Calculated properties

compound  space group  functional  remark  maximum zone-center phonon frequency (no LO-TO splitting) [cm^-1]
triclinic Ca3CoRhO6  P-1  r²SCAN+U  without LO-TO splitting  662
tetragonal Ag2BeSnSe4  I-42m  r²SCAN+rVV10  without LO-TO splitting  498
Rb3H6TeO6Cl3  R-3c  DFT-r2SCAN  has imaginary modes; without LO-TO splitting  3438
triclinic Sr3Ga4O9  P-1  DFT-r2SCAN  without LO-TO splitting  755
rhombohedral ordered Cd0.5Zn0.5Se0.5S0.5  R3m  DFT-r2SCAN  without LO-TO splitting  277
orthorhombic Na3NpO4(OH)2  Fdd2  DFT-r2SCAN  without LO-TO splitting  3665
hexagonal SrAgAs  P6_3/mmc  DFT-r2SCAN  without LO-TO splitting  176
orthorhombic SrMn2CrF8  Cmmm  r²SCAN+U  without LO-TO splitting  468
hexagonal K3SmGa3B12S12I  P6_322  DFT-r2SCAN  without LO-TO splitting  1008
C6H11O5N  P1  r²SCAN+rVV10  without LO-TO splitting  3433
trigonal BaCaNiF6  P-31c  r²SCAN+U  without LO-TO splitting  468
CsYbBr3  Pm-3m  r²SCAN+rVV10  has imaginary modes; without LO-TO splitting  172
monoclinic Bi6CoO8(SO4)2  C2  r²SCAN+U  without LO-TO splitting  1172
triclinic LiIn(IO3)4  P-1  r²SCAN+rVV10  without LO-TO splitting  832
zeolite ABW-type LiZnAsO4·H2O  -  DFT-r2SCAN  without LO-TO splitting  3698
trigonal NiTi3S6  P-31c  DFT-r2SCAN  without LO-TO splitting  404